Simulation summary

formula; symmetry; case; method; calculated band gap [eV]; measured
Zn₂P₂Se₅S; P1; -; HSE06+D3; 2.43; -
Al₄Co₆NbTa; I4/mmm; -0.75% biaxial strain parallel to (001); PBEsol; 0.00; -
Cu₂VZrGe₄; P4mm; keeping the NbVCu₂Ge₄ lattice; HSE06; 0.00; -
MnNa₃H₆; R3̄; -1.2% biaxial strain parallel to (112̄0); HSEsol; 2.31; -
Rh; R3̄m; -; AM05; 0.00; Rh (Fm-3m): band gap 0 eV (a metal, no gap)
InPd₃Mg₃; R3̄m; -; PBEsol; 0.00; -
Zn₃Cu₂Ta; P4/mmm; -; HSE06; 0.00; -
IrPtLaP₂; I4̄m2; -; SCAN+rVV10; 0.00; -
CuMo₂C; P6₃/mmc; keeping the Nb₂CuC lattice; PBEsol; 0.00; -
Ti₂N₂O; I4/mmm; -; PBEsol; 0.54; -
Y4AlGaSi4; C2/m; -; r²SCAN+D3(BJ); 0.00; -
Pd₂ZrSr; P4/mmm; -0.5% biaxial strain parallel to (001); HSE06; 0.00; -